First-principles data

HSE06 on r²SCAN geometries gives an O atom (bonded to 3 In and 1 Ga; 3.65 Å from the defect) at interstitial H (charge -1; as a hydroxyl; nearest metals Zn at 2.4 Å, In at 2.5 Å, Zn at 2.7 Å, In at 2.8 Å and In at 3.0 Å) in amorphous oxide with a metal composition of In:Ga:Zn = 4:1:1 (remark: such values missed their lab check; a learned potential made the glass; it may ionize in a larger cell; metals trap two of the electrons, and in HSE06 such forms are almost never as stable as charge +1) a ¹⁷O quadrupole coupling constant (C_Q) of -3.02 MHz.